Compound, Symmetry, Case, Functional, Remark, Result
hydrogen-terminated Ge(001)-2×1 surface, -, "neutral Sb atom on Ge's site, surface cell area 1.28 nm²", HSE06-D3(BJ)//r2SCAN+rVV10, r2SCAN+rVV10 missed its lab check, "energy of the atom in the outermost layer relative to the ninth layer 0.16 eV; segregation energy from layer 9 to layer 2, negative if favorable -0.14 eV; ΔE(9→3) between dimer rows, negative when favorable -0.15 eV; segregation energy from layer 9 to layer 3 (beneath a dimer row), negative if favorable -0.08 eV; segregation energy to the 4th atomic layer from the 9th, between the dimer rows (negative = energetically favored) -0.16 eV; energy of the atom in the fourth layer under a dimer row relative to the ninth layer -0.02 eV"
α-cristobalite SiO2(101) with 4.9 single silanols per nm², -, "C atom (in a molecule with no bond to the surface; bonded to 3 H and C) of intact adsorbed BuOH, coverage 0.61 per nm²", r2SCAN ΔSCF on r2SCAN+rVV10 geometries, "its lab check passed, but had no case like this", BE(C 1s) relative to E_vac of the surface prior to adsorption (single-line experimental calibration) 290.28 eV
amorphous In-Zn-O with In:Zn = 1:3, -, "O atom (bonded to 1 In and 3 Zn; 3.84 Å from the defect) at interstitial H (charge -1; as a hydroxyl; nearest metals Zn at 2.2 Å, Zn at 2.4 Å, Zn at 2.4 Å, Zn at 2.4 Å and Zn at 2.4 Å)", r²SCAN, "not checked against measurements; a learned potential made the glass; it may ionize in a larger cell; metals trap two of the electrons, and in HSE06 such forms are almost never as stable as charge +1; without the cell's charged background, about 0.2 eV higher per unit of positive charge; with the core hole its sign may differ", initial-state contribution to the O 1s binding energy shift from the average over O atoms in the defect-free film 0.43 eV; defect-induced initial-state shift in the O 1s binding energy of the same atom 0.01 eV
t-phase ZrO2 (space group P42/nmc) with 6.25 cation% Ce, -, "-1% biaxial strain relative to the polar phase's (111) plane, lowest-energy orientation for this phase, one Zr30Ce2O64 SQS cell", PBEsol, the same calculation in r2SCAN+rVV10 missed its lab check, "energy difference from the polar Pca2_1 film, E − E_film(Pca2_1) 10.7 meV per formula unit"
tetragonal (P42/nmc) HfO2:Ca with Ca at a cation-site fraction of 3.12% and compensating V_O at an O-site fraction of 1.56%, -, "-3% biaxial strain relative to the polar phase's (111) plane, lowest-energy orientation for this phase, one Hf31CaO63 SQS cell", r2SCAN+rVV10, "the tetragonal cell is distorted, and is tetragonal only on average", "ECN of Ca 6.4; d_mean(Ca), bond length 2.317 Å; ECN of Hf 6.4; d_mean(Hf), bond length 2.121 Å; ECN of O 3.3; d_mean(O), bond length 2.126 Å"
HfO2 on InGaZnO4 (both amorphous), -, Hf atom (bonded to 7 O at 2.08 to 2.30 Å; 0.1 Å into the amorphous HfO2 from the interface) in a stack, r2SCAN ΔSCF on HSE06 geometries, atoms' shifts narrowly missed their lab check; one small model of the interface; the frozen core made Hf's shifts 21% too large in test molecules, ΔBE(Hf 4f) vs. the amorphous HfO2 interior mean 0.02 eV
amorphous In-Ga-Zn oxide (In:Ga:Zn = 2:1:2), -, "O atom (of a hydroxyl; neighbours Zn at 1.94 Å (which has 4 O), In at 2.06 Å (5 O); H at 0.979 Å; 0.98 Å from the defect) at interstitial H (charge +1; as a hydroxyl; nearest metals Zn at 2.5 Å, Zn at 2.5 Å, Zn at 2.5 Å, In at 2.6 Å and In at 2.7 Å)", r²SCAN, "not checked against measurements; a learned potential made the glass; the structure isn't a minimum in HSE06; without the cell's charged background, about 0.2 eV higher per unit of positive charge; with the core hole its sign may differ", initial-state contribution to the O 1s binding energy shift from the average over O atoms in the defect-free film 0.11 eV; defect-induced initial-state shift in the O 1s binding energy of the same atom 0.15 eV
"CH3NH* → CH2NH* + H* on C49 TiSi2(021) (Si-terminated, a < c < b setting)", -, -, r2SCAN+rVV10//rev-vdW-DF2, the same calculation in rev-vdW-DF2 missed its lab check, "intrinsic activation energy of the surface step, from the adsorbed reactant 1.59 eV"
amorphous In-Ga-Zn-O (In:Ga:Zn = 5:1:6), -, "O atom (bonded to 4 In at 2.11 to 2.32 Å), quenched structure 1, no defects", r²SCAN, such values missed their lab check; a learned potential made the glass, ¹⁷O quadrupolar coupling constant C_Q -2.52 MHz; quadrupolar asymmetry 0.57
single gas-phase pair of neutral F and Rh atoms, -, "lowest state found, referenced to the free atoms", scalar-relativistic PBE0, not checked against measurements, interaction energy ΔE_int at 0.5 Å 803.3 eV; interaction energy ΔE_int at 0.6 Å 430.9 eV; interaction energy ΔE_int at 0.7 Å 239.1 eV; interaction energy ΔE_int at 0.8 Å 139.0 eV; interaction energy ΔE_int at 0.9 Å 83.15 eV; interaction energy ΔE_int at 1 Å 49.61 eV
gas-phase DEA channel TiF4(py) + e⁻ → F⁻ + TiF3(py), -, py: pyridine, r2SCAN-D4//ωB97X-D3(BJ), not checked against measurements, minimum energy thermochemically required for the reaction at 0 K 2.34 eV
gas-phase metathesis of TaF5 with SiH3N(CH3)2 to form Ta(N(CH3)2)F4 and SiH3F, -, -, transition-state theory with Eckart tunneling on PBE0-D3(BJ)//ωB97X-D3(BJ), "not checked against measurements; overstated, as the saddle lies below the reactants", "log10 rate constant (cm3 molecule-1 s-1, 100 °C, high-P limit) -13.8; log10 rate constant (cm3 molecule-1 s-1, 200 °C, high-P limit) -14.1; log10 rate constant (cm3 molecule-1 s-1, 300 °C, high-P limit) -14.3; log10 rate constant (cm3 molecule-1 s-1, 400 °C, high-P limit) -14.5"
tetragonal NiZn, -, DFT-r2SCAN optimised crystal structure, r²SCAN, -, Fermi velocity averaged over the Fermi surface 8.37 ×10⁵ m/s
gaseous CaH2, -, name: calcium dihydride, ωB97M-V without VV10//ωB97X-D3(BJ), not checked against measurements, electronic contribution to the mean static polarizability 7.06 Å³
the reaction cyclo[C(C(CH3)2)CH(O)CHC(CH2)CHCH]* → cyclo[C(C(CH2)(CH3))CH(O)CHC(CH2)CHCH]* + H* on Ru(0001), -, -, rev-vdW-DF2, not checked against measurements, reaction energy for separately adsorbed reactants and products -0.76 eV
F_i in a-In-Ga-Zn-O (In:Ga:Zn = 2:3:1), -, "site where it relaxes to a fluoride ion in the -1 charge state, d(F–Ga) = 1.91 Å, d(F–Zn) = 2.02, 2.05 Å, EF = EC, μ_F = ½E(F2)", HISS, a learned potential made the glass; not checked against measurements; one site in one model, "E_form, charge state -1 -3.95 eV"
"bare, unpassivated (100) TiN", -, "Ru atom (bonded to 7 C) of intact adsorbed tricarbonyl(2,3-dimethylbutadiene)ruthenium, coverage 0.86 × 10¹⁴ cm⁻²", PBEsol ΔSCF on r2SCAN+rVV10 geometries, "its lab check passed, but had no case like this; its calibration, in a metal, may not carry over; less sure for a transition metal in a compound", "Ru 3d5/2 core-level binding energy (CLBE, Fermi-level reference, aligned to one measured peak) 281.17 eV"
clean W(110), -, "reaction [C2H3O2]* + Mo(NMe2)4 → NMe2* + [C2H3O2]Mo(NMe2)3* (Mo(NMe2)4 = tetrakis(dimethylamido)molybdenum) at a full inhibitor layer of acetic acid (bound by AcOH → C2H3O2* + ½ H2; 7.4 per nm²), less one molecule per cell,, surface cell area 1.48 nm², p = 10 Pa", transition-state theory on r2SCAN+rVV10, "not checked against measurements; a structure isn't fully relaxed; from a constrained structure, not a true saddle; with estimated vibrations", "log10 of the first-order pre-exponential factor for reaction of the adsorbed species in s⁻¹ at 250 °C 8.6; common logarithm of the forward reaction rate coefficient (per second, from the adsorbed state) at 250 °C -51.2"
beryllium interstitial in amorphous W2N, -, "initially placed in the largest voids and relaxed, averaged over sites", r²SCAN, a learned potential made the glass, "local magnetic moment of Be in the relaxed position 0.0 μ_B; shortest Be–X distance (X = any atom), relaxed geometry 1.67 Å"
c-[CCHCHCHCH]* → CHCHCHCHC* on Co(0001), -, -, harmonic transition-state theory on rev-vdW-DF2, this method missed its lab check on barriers, log10 kf(200 °C) in s⁻¹ 8.8; log10 kf(300 °C) in s⁻¹ 9.4; log10 kf(400 °C) in s⁻¹ 9.9; log10 of the reverse rate coefficient in s⁻¹ at 300 °C 4.9
amorphous InGaZnO4 with 6.9 OH per nm², -, "Cl atom (in Cl2HOZr; bonded to Zr; accepting an H bond from O; one of 2 alike) of the adsorbed product of the step O-ZrCl3* + H2O → O-ZrCl2(OH)* + HCl (earlier: ZrCl4 binds at O-H and loses Cl as HCl), coverage 0.86 per nm²", r2SCAN+rVV10, "one small patch, and a learned potential made the glass; the surface is metastable, as it has a lower form; the product may have lower forms", Cl–Zr bond length 2.47 Å; H···A distance as acceptor A in O–H···A 2.41 Å; z coordinate relative to the highest non-hydrogen atom of the slab without adsorbate 1.2 Å
amorphous In-Ga-Zn-O (In:Ga:Zn = 1:1:2), -, "In atom (neighbours O at 2.06, 2.10, 2.28 and 2.33 Å; H at 1.72 Å; nearest metal Zn at 3.06 Å; 1.72 Å from the defect) at an O vacancy holding two H (charge +2; as one H on metal and a hydroxyl; the missing O was bonded to 2 In and 2 Zn; nearest metals In at 2.0 Å, Zn at 2.5 Å, In at 2.8 Å, Zn at 3.1 Å and Zn at 3.5 Å)", HSE06 ΔSCF on r2SCAN geometries, "not checked against measurements; a learned potential made the glass; without the cell's charged background, about 0.2 eV higher per unit of positive charge", In 3d core-level binding energy shift relative to the In average in the defect-free film 0.26 eV
zinc-blende Ge0.5Si0.5, -, "H interstitial (H_i), modeled as ordered, charge state q = +1", PBEsol, "rough, as an atom is too loosely held to be harmonic", bond-stretching force constant k between H and its nearest Si neighbor 7.4 eV/Å²; bond-stretching force constant k between H and its nearest Ge neighbor 4.1 eV/Å²; H–Ge stretching force constant for the 2nd to 4th nearest Ge atoms 0.5 eV/Å²; H–Si stretching force constant for the 2nd to 4th nearest Si atoms 0.5 eV/Å²
Al(N(CH3)2)(Me-amd) adsorbed on Al-terminated θ-CuAl2(001), -, "Me-amd: N,N'-dimethylacetamidinate", rev-vdW-DF2, -, shortest bond between an Al atom of the adsorbate and an Al atom of the surface 2.54 Å; shortest Al–Cu bond length between adsorbate and surface 2.54 Å; shortest N–Al bond length between adsorbate and surface 1.96 Å; shortest C–Al bond length between adsorbate and surface 2.10 Å; max. Al-N bond length (adsorbate) 1.95 Å; max. C-N bond length (adsorbate) 1.55 Å
polar orthorhombic (Pca21) HfO2 with Mg on 6.25% of the cation sites and Ta on 12.5% of the cation sites, -, "stress-free, one quasi-random Hf26Ta4Mg2O64 cell, single domain, axis 1 the long one and 3 along the polarization as counted from fluorite", LDA, not checked against measurements, "piezoelectric strain constant d33 -2.5 pm/V; piezoelectric strain constant d31 -2.4 pm/V; piezoelectric strain constant d32 -1.8 pm/V; piezoelectric strain constant d15 -1.9 pm/V; piezoelectric strain constant d24 7.7 pm/V; d33,f of a substrate-clamped film along the c axis -3.86 pm/V"
greenockite (cadmium sulfide), -, Ni interstitial (Ni_i), r2SCAN+rVV10 with HSE06 band edges, a lower state may be missing, "ZPL energy for hole capture by the 0 charge state 1.79 eV; dFC (hole capture, initial charge state 0) 0.71 eV; emission FWHM at 300 K for hole capture in charge state 0 0.46 eV"
otherwise H-passivated Ge(001)-2×1 surface, -, "reaction BH3(g) → BH2* + H* (dissociative adsorption; BH2 goes to the Sn atom and H to the Ge atom) at the two atoms of one dimer (bare Ge and bare Sn), surface cell area 2.56 nm²", RPBE//r2SCAN+rVV10, not checked against measurements, precursor-state adsorption energy before reaction (negative = bound) -0.77 eV; energy of the product relative to the separated reactants -0.81 eV
gaseous GaH3(PH3), -, name: trihydrido(phosphine)gallium, PBE0-D3(BJ)//ωB97X-D3(BJ), not checked against measurements, ionization energy without geometry relaxation 10.02 eV; adiabatic IE to a weakly bound cationic complex of fragments 8.08 eV; adiabatic EA (anion rearranges during geometry optimization) 0.17 eV; vertical detachment energy (VDE) of the structurally rearranged anion 2.36 eV
Al-substituted polar orthorhombic Hf0.5Zr0.5O2 with Al on 6.25% of cation sites and 1.56% of the O sites vacant to compensate it, -, "-3% biaxial strain relative to the polar phase's (001) plane, lowest-energy orientation for this phase, one Hf15Zr15Al2O63 SQS cell", PBEsol, not checked against measurements, pseudocubic short-axis length 4.864 Å; intermediate axis length of the pseudocubic unit cell 5.073 Å; longest pseudocubic lattice parameter 5.287 Å
tungstenite (tungsten disulfide), "P63/mmc, hexagonal", "C-C pair (CS–CS), 2H polytype, at the measured lattice, charge 0, atom: W with 2 C at 2.03 Å and 4 S at 2.40 Å, 2.0 Å from the defect", HSE06 ΔSCF on r2SCAN geometries, "such values missed their lab check, which had only other elements", ΔEB(W 4f) relative to the perfect crystal -0.42 eV
amorphous In-Ga-Zn-O (In:Ga:Zn = 2:1:1), -, "O atom (bonded to 3 In and 1 Zn at 2.00 to 2.40 Å), quenched structure 1, no defects", r2SCAN with semicore states, such values missed their lab check; a learned potential made the glass, ¹⁷O quadrupolar coupling constant C_Q 3.81 MHz
the first transition state in the aqueous cleavage of the Si-N bond of Si(OH)3-NH2 (a cluster model of silicon nitride) by HCl, -, "3 further explicit waters, etchant at 1 mol/L, its parts already together, associative path; at this point: Si-Cl forms", B3LYP-D4/C-PCM, -, Si–N_LG distance (LG: leaving group) 1.880 Å; imaginary frequency magnitude 93 1/cm; Si-Cl distance (forming bond) 2.609 Å; angle between the forming bond and the leaving-group bond 173 degrees